DFT results

Calculations on orthorhombic Sr7CaSb2As2 (space group Imma) (distant dopant pair) with MS-PBEl (remark: doubtful: it includes the strain energy of another functional's geometry) yield a pair interaction energy E_int (negative values indicate attraction) of -0.029 eV.
Calculations on a neutral Pd-on-Rh antisite (next to 2 Pd and 10 Rh) in Rh8Pd (space group I4/mmm) (27-atom cell) with DFT-r2SCAN yield an average outward breathing displacement of the defect's nearest neighbours of 0.019 Å and a maximum change in position of a host atom of 0.028 Å.
Calculations on hexagonal Y2NiAs2 (space group P6_3/mmc) with r2SCAN+rVV10 yield an average volume per atom of 20.4 Å3/atom.
Calculations on antimony on the magnesium site in orthorhombic MgVO3 (space group Cmcm) (1 of 6 replaced) with DFT-r2SCAN yield a substitution energy E_sub of 5.88 eV.
With DFT-PBEsol, we obtain for thallium on the mercury site in monoclinic Ag2HgSnS2Te2 (space group C2) (1 of 4 replaced) a substitution energy E_sub of 0.27 eV.
With SevenNet-l3i5 (machine-learned potential), we obtain for the neutral silicon vacancy in tetragonal LaMnSiN (space group P4/nmm) (32-atom cell, chemical potentials of the pure elements) a defect formation energy of 2.70 eV.
Calculations on monoclinic FePdNi4(100) (space group C2/m) (thickness t = 7.5 Å) with DFT-HSE06 (remark: doubtful: it includes the strain energy of another functional's geometry) yield a γ_surf of 1.85 J m⁻².
Calculations on the (010) surface of KMnF4 (space group P21/c) (7.7 Å film) with DFT-r2SCAN yield a largest local spin magnetic moment μ_spin of 3.381 Bohr magnetons.
Calculations on monoclinic Nb2Mo2CN3(110) (space group P2/m) (thickness t = 12.7 Å) with WC (remark: doubtful: it includes the strain energy of another functional's geometry) yield a γ_surf of 2.74 J m⁻².
With DFT-HSE06, we obtain for the (110) surface of Co2V2O7 (space group C2/m) (9.8 Å film) a net magnetic moment μ of 0.55 μB/atom.
Calculations on the (001) surface of BaAgSi (space group P213) (13.6 Å film) with TASK yield a workfunction of 2.91 eV.
Calculations on tetragonal CrAl3 (space group I4/mmm) with HISS yield a DOS near EF (about ±0.4 eV) of 0.204 states/eV per atom and a largest local spin magnetic moment μ_spin of 3.696 Bohr magnetons.
With GAM, we obtain for orthorhombic MgPdGa(010) (space group Pnma) (thickness t = 8.3 Å) (remark: doubtful: it includes the strain energy of another functional's geometry) a γ_surf of 0.99 J m⁻².
With DFT-r2SCAN, we obtain for orthorhombic CsRbTe3 (space group Cmc2_1) a hole effective mass (harmonic mean over directions) of 1.256 m0.
With DD-r2SCANH, we obtain for tetragonal Cs2AlF5 (space group P4/mmm) a theoretical maximum bandgap in the neighbourhood of the Fermi energy of 11.42 eV and a theoretical ε(lowest unoccupied) − ε(highest occupied) of 11.42 eV.
With DFT-HSE06, we obtain for Br substituting for Cl (6-fold site) in Li6FeCl8 (space group Fm-3m) (12.5% Br) a net magnetic moment of the simulation cell (spin only) of 4 Bohr magnetons and a largest local spin magnetic moment μ_spin of 3.656 Bohr magnetons.
With DFT-PBEsol, we obtain for trigonal Pt8Ag(0001) (space group P-31m) (thickness t = 6.8 Å) a DOS near EF (about ±0.2 eV) of 2.160 states/eV per atom.
Calculations on a neutral N vacancy in Zr4InN2 (space group Cmcm) (28-atom cell) with DFT-r2SCAN yield an average outward breathing displacement of the defect's nearest neighbours of 0.079 Å and a maximum change in position of a host atom of 0.145 Å.
With DFT-PBEsol, we obtain for monoclinic MnFe4PtNi2 (space group Cm) a ΔEf of 0.04 eV/atom.
With HISS, we obtain for tetragonal ordered Hf0.8Zr0.2Co(110) (space group P4/mmm) (thickness t = 8.8 Å) a theoretical energy band gap of 0.00 eV.
Calculations on a neutral gold antisite on the arsenic site in rhombohedral K3Au3As2 (space group R-3m) (32-atom cell, chemical potentials of the pure elements) with rMS-RPBEl (remark: doubtful: it includes the strain energy of another functional's geometry) yield a defect formation energy of 1.74 eV.
Calculations on tetragonal NiAl4(110) (space group I4/mmm) (thickness t = 7.8 Å) with optB86b-vdW yield a theoretical energy band gap of 0.00 eV.
Calculations on monoclinic CuWO4(001) (space group P2_1/c) (thickness t = 10.5 Å) with N12 (remark: not the ground state) yield an E_vac − E_VBM of 6.88 eV.
Calculations on cubic ScPtSn(110) (space group F-43m) (thickness t = 11.2 Å) with BEEF-vdW yield a DOS near EF (about ±0.2 eV) of 0.822 states/eV per atom.